First-principles data

- (100)-oriented HfF₄ surface, ligand transfer F* + In(CH3)3 → CH3* + InF(CH3)2, which hands CH3 to a top Hf atom (originally bonded to 6 F), 1.52 nm² cell: RPBE//r2SCAN+rVV10 (remark: not checked against measurements) energy of the lowest-energy bound state located relative to the separated reactants -0.23 eV, reaction energy from the most strongly bound state found to the separated products 1.28 eV
- (110)-oriented MgF₂ surface, ligand transfer F* + Sn(acac)2 → acac* + SnF(acac), which hands acac to a top Mg atom (originally bonded to 5 F), 1.58 nm² cell: ωB97M-V//r2SCAN+rVV10 (remark: not checked against measurements) energy of the lowest-energy bound state located relative to the separated reactants -2.88 eV, reaction energy from the most strongly bound state found to the separated products 2.28 eV
- (0001)-oriented LaF₃ surface, ligand transfer F* + SiBr(CH3)3 → Br* + SiF(CH3)3, which hands Br to a top La atom (originally bonded to 9 F), 1.33 nm² cell: rev-vdW-DF2//r2SCAN+rVV10 (remark: not checked against measurements) energy of the lowest-energy bound state located relative to the separated reactants -1.20 eV, reaction energy from the most strongly bound state found to the separated products 0.66 eV
- fluorinated β-Ga2O3(010), with 11.6 F per nm², ligand transfer F* + PCl3 → Cl* + PFCl2, which hands Cl to a top Ga atom (originally bonded to 3 F and 2 O), 1.37 nm² cell: RPBE//r2SCAN+rVV10 (remark: not checked against measurements; the surface is metastable, as it has a lower form) energy of the lowest-energy bound state located relative to the separated reactants 0.11 eV, reaction energy from the most strongly bound state found to the separated products -0.57 eV
- fluorinated wurtzite ZnO (10-10) surface with an F coverage of 11.9 nm⁻², ligand transfer F* + SnCl2 → Cl* + SnFCl, which hands Cl to a top Zn atom (originally bonded to 4 F and 1 O), 1.34 nm² cell: HSE06-D3(BJ)//r2SCAN+rVV10 (remark: not checked against measurements; the surface is metastable, as it has a lower form) energy of the lowest-energy bound state located relative to the separated reactants -1.94 eV, reaction energy from the most strongly bound state found to the separated products 1.58 eV
- (01-12)-oriented InF₃ surface, ligand transfer F* + SiCl3(CH3) → Cl* + SiFCl2(CH3), which hands Cl to a top In atom (originally bonded to 6 F), 1.17 nm² cell: r2SCAN+rVV10 (remark: not checked against measurements) energy of the lowest-energy bound state located relative to the separated reactants -1.45 eV, reaction energy from the most strongly bound state found to the separated products 0.62 eV
- fluorinated monoclinic ZrO2(-111), with 18.0 F per nm², ligand transfer F* + Sn(acac)2 → acac* + SnF(acac), which hands acac to a top Zr atom (originally bonded to 5 F and 3 O), 1.33 nm² cell: r2SCAN+rVV10 (remark: not checked against measurements; the starting site has a lower form; the surface is metastable, as it has a lower form) energy of the lowest-energy bound state located relative to the separated reactants -2.62 eV, reaction energy from the most strongly bound state found to the separated products 1.94 eV
- (110)-oriented ZnF₂ surface, ligand transfer F* + Al(CH3)3 → CH3* + AlF(CH3)2, which hands CH3 to a top Zn atom (originally bonded to 5 F), 1.65 nm² cell: ωB97M-V//r2SCAN+rVV10 (remark: not checked against measurements) energy of the lowest-energy bound state located relative to the separated reactants -2.01 eV, reaction energy from the most strongly bound state found to the separated products 2.18 eV
- fluorinated (111) facet of bixbyite In₂O₃ carrying 3.4 F per square nanometre, ligand transfer F* + HBr → Br* + HF, which hands Br to a top In atom (originally bonded to 3 O and 3 F), 1.78 nm² cell: ωB97M-V//r2SCAN+rVV10 (remark: not checked against measurements) energy of the lowest-energy bound state located relative to the separated reactants -1.88 eV, reaction energy from the most strongly bound state found to the separated products 1.01 eV
- (111)-oriented CdF₂ surface, ligand transfer F* + SiHCl(CH3)2 → Cl* + SiHF(CH3)2, which hands Cl to a top Cd atom (originally bonded to 7 F), 1.50 nm² cell: ωB97M-V//r2SCAN+rVV10 (remark: not checked against measurements) energy of the lowest-energy bound state located relative to the separated reactants -1.69 eV, reaction energy from the most strongly bound state found to the separated products 0.54 eV